Crystal & Symmetry & Theory & Bulk modulus [GPa] & expt. \\
\hline
W & Im-3m & vdW-DF-cx & 330 & bulk modulus = 311.5 GPa \\
hexagonal AuCuV$_{2}$S$_{4}$ & P$\bar{6}$m2, hexagonal & PET-OMat-S (machine-learned potential) & 89 & - \\
Mo & - & DFT (PBEsol) & 279 & bulk modulus = 261.2 GPa \\
Pb2ZrTiO6 & Pmm2 & rVV10+U & 105 & PbZr0.5Ti0.5O3 (alloy): bulk modulus = 76 GPa (ceramic, sample possibly porous) \\
rhombohedral GaS & R$\bar{3}$m, rhombohedral & PBE+D3(BJ) & 35 & GaS (P63/mmc): bulk modulus = 37 GPa \\
rhombohedral ScIn$_{2}$GaO$_{6}$ & R3, rhombohedral & DFT-LDA & 195 & - \\
tetragonal ScGaAl$_{2}$N$_{4}$ & P$\bar{4}$2m, tetragonal & PET-OMat-S (machine-learned potential) & 166 & - \\
CuIn5O8 & F-43m & MACE-MPA-0 (machine-learned potential) & 110 & - \\